First-principles data

* h-boron nitride, defect pair of oxygen replacing nitrogen and the boron vacancy, experimental lattice parameters, charge state -1, S = 1/2, approximately C_2v symmetry: HSE06 net spin on all the B atoms 0.01 electrons, net spin on all the N atoms 0.99 electrons, net spin on all the O atoms 0.00 electrons
* zinc-blende InP (F-43m), B on In's site next to interstitial H, charge 0, spin 1/2, about C3v symmetry: r2SCAN on HSE06 geometries (remark: this charge is never the stable one) net spin on all the B atoms 0.14 electrons, net spin on all the H atoms 0.12 electrons, net spin on all the In atoms 0.07 electrons, net spin on all the P atoms 0.67 electrons